According to HSE06, Cu2SnTe3 in #44 (+1% (010) biaxial strain) has a cell volume per atom of 29.4 A^3/atom.